Computed values

| compound | theory | energy of the spin-zero state above the triplet [eV] |
|---|---|---|
| singly negative NV centre with back-site germanium in zinc-blende SiC subjected to a lattice strain of (−2, +2, −2) percent | r2SCAN energies of spin-polarised determinants | 0.14 |